{"formula": "single Cu adatom on Cu(111) with 25% of the surface-layer atoms replaced by Sn", "xc": "transition-state theory on RPBE with r2SCAN+rVV10's prefactor", "remark": "not checked against measurements; the added element's arrangement is assumed; the prefactor is assumed, and may be tenfold off", "exchange rate per path with a surface atom at 25 °C [s⁻¹]": 0.039, "exchange rate per path with a surface atom at 100 °C [s⁻¹]": 23, "exchange rate per path with a surface atom at 250 °C [s⁻¹]": 35000, "exchange rate per path with a surface atom at 400 °C [s⁻¹]": 2e+06}
{"formula": "single ruthenium adatom on Mo(110) whose surface layer is a quarter Si", "xc": "transition-state theory on PBEsol with r2SCAN+rVV10's prefactor", "remark": "not checked against measurements; the added element's arrangement is assumed; the prefactor is assumed, and may be tenfold off", "exchange rate per path with a surface atom at 25 °C [s⁻¹]": 0.070, "exchange rate per path with a surface atom at 100 °C [s⁻¹]": 39, "exchange rate per path with a surface atom at 250 °C [s⁻¹]": 52000, "exchange rate per path with a surface atom at 400 °C [s⁻¹]": 2.8e+06}